Simulation summary

(0001) face of wurtzite-structure ZnO after hydroxylation, carrying 5.6 OH bridges per nm², surface Zn atom (bonded to 3 O, and to N of the adsorbate; 1.4 Å below the adsorbate-free surface's top heavy atom; one of 2 alike) beside intact adsorbed N2H4, coverage = 0.92/nm2 | HSE06 ΔSCF on r2SCAN+rVV10 geometries (remark: the slab has an unscreened polarization field; the slab's own field lowers the top's lines by roughly 0.2 eV against the substrate's; a bond of the surface opens) | Zn 2p3/2 chemical shift referenced to the substrate's own Zn 2p3/2 line 0.46 eV